Calculations on the He interstitial (Heᵢ) in orthorhombic RbAlTaO₃F₃ (space group I2₁2₁2₁) with r2SCAN meta-GGA (remark: in a cell of 18 atoms) yield a single-atom helium binding energy in the host of -0.25 eV and a ΔV_rel(He_i) of 3.6 Å3.
With r2SCAN meta-GGA, we obtain for the He interstitial (Heᵢ) in monoclinic HfTa₂O₇ (space group Cm) a single-atom helium binding energy in the host of -0.09 eV, a ΔV_rel(He_i) of 0.4 Å3 and a change in total magnetic moment of the cell on adding one He atom of 0.00 μB.
With r2SCAN meta-GGA, we obtain for interstitial He in MgNb8C6As4 (space group P2/m) a single-atom helium binding energy in the host of -0.52 eV, a ΔV_rel(He_i) of 4.5 Å3 and a change in total magnetic moment of the cell on adding one He atom of 0.00 μB.
With r2SCAN meta-GGA, we obtain for the He interstitial (Heᵢ) in orthorhombic BiGaO₄ (space group Cmmm) a single-atom helium binding energy in the host of -1.56 eV, a ΔV_rel(He_i) of 2.3 Å3 and a change in total magnetic moment of the cell on adding one He atom of 0.00 μB.
Calculations on the He interstitial (Heᵢ) in orthorhombic LaRhPdP (space group Cmcm) with r2SCAN meta-GGA yield a single-atom helium binding energy in the host of -1.54 eV, a ΔV_rel(He_i) of 5.5 Å3 and a change in total magnetic moment of the cell on adding one He atom of 0.00 μB.
Calculations on the He interstitial (Heᵢ) in tetragonal Cs₃W₂Si₂N₈ (space group P4̄m2) with r2SCAN meta-GGA yield a single-atom helium binding energy in the host of -0.01 eV, a ΔV_rel(He_i) of 0.2 Å3 and a change in total magnetic moment of the cell on adding one He atom of 0.00 μB.
With r2SCAN meta-GGA, we obtain for the He interstitial (Heᵢ) in monoclinic ScTi₈N₁₁ (space group C2/m) a single-atom helium binding energy in the host of -0.93 eV, a ΔV_rel(He_i) of 2.1 Å3 and a change in total magnetic moment of the cell on adding one He atom of 0.00 μB.
With r2SCAN meta-GGA, we obtain for the He interstitial (Heᵢ) in trigonal Y₂ZrN₃ (space group P3̄m1) a single-atom helium binding energy in the host of -2.69 eV, a ΔV_rel(He_i) of 4.2 Å3 and a change in total magnetic moment of the cell on adding one He atom of 0.00 μB.
With r2SCAN meta-GGA, we obtain for the He interstitial (Heᵢ) in rhombohedral ScSnO₂ (space group R3̄m) a single-atom helium binding energy in the host of -1.61 eV, a ΔV_rel(He_i) of 6.9 Å3 and a change in total magnetic moment of the cell on adding one He atom of 0.00 μB.
Calculations on interstitial He in MgMoO4 (space group P-1) with r2SCAN meta-GGA yield a single-atom helium binding energy in the host of -0.61 eV, a ΔV_rel(He_i) of 10.5 Å3 and a change in total magnetic moment of the cell on adding one He atom of 0.00 μB.
Calculations on the He interstitial (Heᵢ) in monoclinic sodium tetratitanate (space group P2₁/m) with r2SCAN meta-GGA yield a single-atom helium binding energy in the host of -0.19 eV, a ΔV_rel(He_i) of 2.5 Å3 and a change in total magnetic moment of the cell on adding one He atom of 0.00 μB.
With r2SCAN meta-GGA, we obtain for interstitial He in Sc6Hf4C8Bi (space group P21/m) a single-atom helium binding energy in the host of -0.37 eV, a ΔV_rel(He_i) of 15.8 Å3 and a change in total magnetic moment of the cell on adding one He atom of 0.00 μB.